| crystal | space group | system | functional | ΔE$_{rxn}$ for hydrolytic decomposition yielding NH$_3$ [eV per H₂O] |
|---|---|---|---|---|
| Ca$_3$CN$_2$S$_2$ | P$\bar{3}$m1, #164 | anion: N | r²SCAN | -0.93 |